{"formula": "monoclinic SrCa₂Zn₉", "sg": "C2/m", "case": "Na_Ca defect, on 1 of 6 sublattice sites", "xc": "r2SCAN", "density of states within about 0.4 eV of the Fermi level [states/eV per atom]": 0.379}
{"formula": "tetragonal BaPdP", "sg": "I4₁md", "case": "(100) surface plane, slab thickness = 8.7 Å", "xc": "HSE12", "work function [eV]": 2.76}
{"formula": "monoclinic La₂YIn₃SeS₅", "sg": "Cm", "xc": "SOGGA", "remark": "doubtful: it includes the strain energy of another functional's geometry", "formation energy [eV per atom]": -1.33}
{"formula": "trigonal W₂S₂SeTe", "sg": "P3m1", "case": "V_S (q = 0) defect (site 1 of 4), periodic cell with 36 atoms", "xc": "r2SCAN+rVV10", "mean outward shift of the defect site's first shell of neighbours [Å]": -0.005, "largest shift of a host atom [Å]": 0.078}
{"formula": "rhombohedral Pt₃TeSe₅", "sg": "R3", "case": "2D sheet, 1 ML", "xc": "mBEEF", "remark": "doubtful: it includes the strain energy of another functional's geometry", "formation energy [eV per atom]": -0.42}
{"formula": "trigonal Sr₃Ti₂AlO₉", "sg": "P3̄m1", "case": "V_O (q = 0) defect (next to 1 Al and 1 Ti), 45-atom host supercell, chemical potentials taken from the elemental phases", "xc": "r2SCAN", "remark": "doubtful", "formation energy [eV]": -0.07}
{"formula": "cubic HfPtNiZn", "sg": "F4̄3m", "case": "Ti_Hf defect, Ti doping level: 25%", "xc": "WC", "density of states within about 0.4 eV of the Fermi level [states/eV per atom]": 0.623}
{"formula": "orthorhombic Zn₂SnO₄", "sg": "Cmmm", "case": "(110) surface plane, slab thickness = 14.4 Å", "xc": "HSE06", "ionization energy [eV]": 7.29, "lab value": "Zn2SnO4 (Fd-3m): ionisation energy 7.94 eV"}
{"formula": "Ni₂Al₅", "case": "film with its surfaces parallel to the (001) planes, ≈10 Å thick, Al → In substitution at the outermost Al sites", "xc": "HSE06", "work function [eV]": 4.52}
{"formula": "rhombohedral Ti₂Mo₅", "sg": "R3̄m", "case": "Pb_Mo defect (site 2 of 3), on 1 of 20 sublattice sites", "xc": "r2SCAN", "density of states within about 0.4 eV of the Fermi level [states/eV per atom]": 0.780}
{"formula": "triclinic Pb₆TeSe₃Br₄", "sg": "P1", "xc": "r2SCAN", "electron effective mass [electron masses]": 0.30}
{"formula": "orthorhombic HfAuIn", "sg": "Cmcm", "case": "(001) surface plane, slab thickness = 8.4 Å", "xc": "HSE06", "remark": "doubtful", "work function [eV]": 3.86}
{"formula": "orthorhombic Al₂Ga₃Sb₃Se₃", "sg": "Pmm2", "xc": "r2SCAN", "volume [Å³ per atom]": 28.3}
{"formula": "monoclinic Rb₂KTlBr₄", "sg": "P2/m", "case": "Te_Br defect (next to 2 K, 3 Rb and 1 Tl), on 1 of 16 sublattice sites", "xc": "r2SCAN", "substitution energy [eV]": 2.98}
{"formula": "monoclinic Ti₄Mo₂Si₅", "sg": "C2/c", "case": "As_Si defect (next to 4 Mo, 2 Si and 4 Ti), on 1 of 20 sublattice sites", "xc": "PET-OMAD-S (machine-learned potential)", "substitution energy [eV]": 0.64}
{"formula": "monoclinic Ge₂SnTe₄", "sg": "C2/m", "case": "(110) surface plane, slab thickness = 11.6 Å", "xc": "PBEsol", "surface energy [J/m²]": 0.28}
{"formula": "Y5Sc4In4", "sg": "I4/m", "case": "(101) surface, 4.4 Å film", "xc": "LDA", "work function [eV]": 2.88}
{"formula": "tetragonal Cr₂Rh₃Zn", "sg": "P4/mmm", "case": "(101) surface plane, slab thickness = 11.3 Å", "xc": "v2-sregTM", "remark": "doubtful", "density of states within about 0.2 eV of the Fermi level [states/eV per atom]": 0.939, "spin polarisation near the Fermi level [%]": 43.41, "largest spin moment on one atom [μB]": 2.569}
{"formula": "rhombohedral MgHfAs₂", "sg": "R3̄m", "case": "(112̄0) surface plane, slab thickness = 5.7 Å", "xc": "PBEsol", "work function [eV]": 4.37}
{"formula": "tetragonal BaAl₂S₄", "sg": "I422", "xc": "BEEF-vdW", "computed band gap [eV]": 3.80, "lab value": "BaAl2S4 (cubic, Pa-3): band gap 4.1 eV"}
{"formula": "CeSn", "sg": "P63/mmc", "case": "(10-10) surface, 15.1 Å film", "xc": "r2SCAN", "surface energy [J/m²]": 0.77}
{"formula": "tetragonal MnIr₄", "sg": "I4/m", "case": "(110) surface plane, slab thickness = 12.7 Å", "xc": "r2SCAN", "remark": "not the ground state", "density of states within about 0.2 eV of the Fermi level [states/eV per atom]": 0.841, "spin polarisation near the Fermi level [%]": 6.06, "largest spin moment on one atom [μB]": 3.708}
{"formula": "monoclinic Sc₄GeS₂", "sg": "P2₁/m", "case": "Al_Ge defect, on 1 of 4 sublattice sites", "xc": "r2SCAN", "density of states within about 0.4 eV of the Fermi level [states/eV per atom]": 0.610}
{"formula": "monoclinic Rb₂TcBr₂I₄", "sg": "C2/m", "case": "(110) surface plane, slab thickness = 12.3 Å", "xc": "PBEsol", "density of states within about 0.2 eV of the Fermi level [states/eV per atom]": 1.196}
{"formula": "tetragonal CrAl₄", "sg": "I4/m", "case": "(101) surface plane, slab thickness = 12.1 Å", "xc": "PBEsol+DMFT", "largest lasting moment of a d shell in the paramagnet [μB]": 2.444, "largest instantaneous moment of a d shell [μB]": 3.014}
{"formula": "hexagonal La₃CoAl₃Si₂", "sg": "P6̄2m", "case": "(101̄0) surface plane, slab thickness = 18.4 Å", "xc": "HSE06", "density of states within about 0.2 eV of the Fermi level [states/eV per atom]": 0.357}
{"formula": "trigonal CdZnS₂", "sg": "P3m1", "xc": "PBEsol", "lattice constant a [Å]": 3.938, "lattice constant c [Å]": 6.531, "density [g/cm³]": 4.580, "mean distance to the nearest neighbour [Å]": 2.373, "mean distance from Cd to its 4 nearest neighbours [Å]": 2.492}
{"formula": "tetragonal YRh₂Ga₂", "sg": "P4/nmm", "case": "(100) surface plane, slab thickness = 6.3 Å", "xc": "r2SCAN", "mean distance to the nearest neighbour [Å]": 2.532, "distance between the film's outermost nuclei [Å]": 4.629, "shortest distance between two atoms [Å]": 2.392}
{"formula": "InSbTe3", "sg": "Pnma", "case": "sheet, 2 layers", "xc": "HSE06+D3(BJ)", "computed band gap [eV]": 1.02}
{"formula": "cubic NiBi₂", "sg": "Pa3̄", "case": "(110) surface plane, slab thickness = 4.6 Å", "xc": "HSE06", "remark": "doubtful: it includes the strain energy of another functional's geometry", "surface energy [J/m²]": 0.33}
{"formula": "half-Heusler ErAuSn", "sg": "F-43m", "xc": "LDA", "magnetic moment [μB per atom]": 0.87}
{"formula": "monoclinic AlGaS₂Se", "sg": "Cc", "xc": "PET-OMat-S (machine-learned potential)", "shear modulus (Hill average) [GPa]": 18.81, "Young's modulus (Hill average) [GPa]": 45.72, "highest zone-centre vibration of the computed cell [cm⁻¹]": 449.7, "energy of mixing from Ga2S2Se and Al2S2Se in the I41md structure [meV/atom]": 1.220, "Poisson's ratio (Hill average)": 0.216, "longitudinal speed of sound in a polycrystal [km/s]": 4.076}